According to r2SCAN meta-GGA, heavily germanium-doped ZnO (P63mc, 2.78% of the zinc replaced, 1.2×10²¹ dopant atoms/cm³) (regularly spaced neutral dopants, constrained to the pristine r2SCAN cell, no SO coupling) (remark: not checked against measurements; the Fermi level is uncertain) has an E_F relative to the CB edge of 1.674 eV.
At the binary-encounter-Bethe (BEB) theory on Hartree-Fock orbitals with an ωB97M-V threshold level, gaseous Si2Me6 (name: hexamethyldisilane) (remark: not checked against measurements) shows a peak value of the total electron ionisation cross-section Q_ion of 24.2 Å² and an electron energy at the ionization cross section maximum of 70 eV.
At the PBE0-D3(BJ)//ωB97X-D3(BJ) level, the gas-phase dissociative ionization e⁻ + SnCp2 → SnCp⁺ + Cp + 2 e⁻ (remark: not checked against measurements) shows a 0 K thermochemical limit for the reaction of 7.85 eV.
According to harmonic transition-state theory on r²SCAN+rVV10//rev-vdW-DF2, the dissociation of TaF₅* into TaF₄* and F* on N-terminated ε-TaN(101̄1) (remark: the same calculation in rev-vdW-DF2 missed its lab check on barriers; no saddle was found on the path) has a log10(k_1/s⁻¹), forward step, T = 200 °C of 12.1, a log10(k_1/s⁻¹), forward step, T = 300 °C of 12.4, a log10(k_1/s⁻¹), forward step, T = 400 °C of 12.7, a lg(k_rev/s⁻¹) at 300 °C, site-normalised, unit coverages of 2.8 and a log10 of the reactive sticking coefficient at 300 °C of 0.0.
At the ωB97M-V//r²SCAN+rVV10 level, the reaction O-H* + (O)2Si(OEt)2* → (O)3Si(OEt)* + EtOH (later ligand exchange; following O-H* + Si(OEt)4 → O-Si(OEt)3* + EtOH and then O-H* + O-Si(OEt)3* → (O)2Si(OEt)2* + EtOH; the grafted Si is bonded to two O of the surface) on amorphous SiO₂ surface bearing 4.1 OH groups per nm² (surface supercell of 1.45 nm²) (remark: not checked against measurements; may be largely strain; one patch of a glass that a learned potential made) shows a ΔE_rxn (separated products) of 1.71 eV, an energy of reaction to the adsorbed products (desorption not included) of 0.92 eV and a desorption energy of the gaseous product of 0.79 eV.
According to HSE06 on r²SCAN geometries, an O atom (bonded to 1 In, 1 Ga and 2 Zn; 3.70 Å from the defect) at an O vacancy (charge +2; the missing O was bonded to 1 In and 2 Zn; nearest metals Zn at 2.6 Å, Zn at 2.7 Å, In at 3.1 Å, Zn at 3.5 Å and Ga at 3.6 Å) in non-crystalline InGaZnO₄ formed by cooling at 270 kelvin per picosecond (remark: such values missed their lab check; a learned potential made the glass; includes a lasting rearrangement of the glass) has a NQCC C_Q for ¹⁷O of 1.12 MHz.
According to rev-vdW-DF2, CH₃CH(CH₂)NCHCNC(CH₂)CH₂ dissociation into CH₃CH(CH₂)NCHCNCCH₂ and CH₂ on the Ni-terminated (100) surface of δ-Ni₂Si (lattice axes b < a < c) (remark: this method missed its lab check) has a reaction barrier measured from the adsorbed reactant of 1.32 eV.
According to r²SCAN+rVV10, the band of the bend of OH bonded to three Al (the lower in wavenumber of 2 such; 5 modes per cell) on hydroxylated α-Al2O3(1-102), with 4.1 terminal OH and 4.1 bridging OH per nm² (1.2 nm² cell) (remark: not checked against measurements) has an infrared intensity I_⊥ (per cell, field perpendicular to the surface plane) of 57 km/mol.
At the DD-r²SCAN level, a vacancy of Si next to interstitial F in zinc-blende SiGe [F-43m] (an ordered alloy, net spin 0 μB at charge +1 and 1 μB at charge 0) (remark: the same atoms are lower as another defect; the carrier changes its orbital on the way; from an extrapolated curve; such barriers missed their lab check, and real ones can be far lower) shows a classical electron capture barrier at charge +1 from the configuration coordinate diagram of 0.82 eV.
According to DD-PBE0, a substitutional fluorine impurity (F_O) in an amorphous oxide of In and Ga in the atomic ratio 2:1 (site average, E_F at the conduction-band edge, referenced to ½F₂ and ½O₂) (remark: a learned potential made the glass; not checked against measurements) has a defect formation energy, q = +1 of -0.79 eV.
At the PBEsol on r²SCAN+rVV10 geometries level, a shorted capacitor of polar (Pca21) Hf0.5Zr0.5O2 (111) between Ni(111) electrodes (6 cation planes thick, ordered alloy, fcc Ni strained to fit the film, abrupt single-domain model, polarization counted from cubic fluorite) (remark: the same calculation in r2SCAN+rVV10 missed its lab check; includes any change in the interface's bonding) shows an electron barrier with polarization pointing away from the electrode minus that with it pointing toward the electrode of -0.05 eV.
According to PBE0-D3(BJ)//ωB97X-D3(BJ), gaseous TaO(OH)3 (name: trihydroxooxotantalum) (remark: not checked against measurements) has a vertical IP of 11.41 eV and an ionization energy (adiabatic) of 9.96 eV.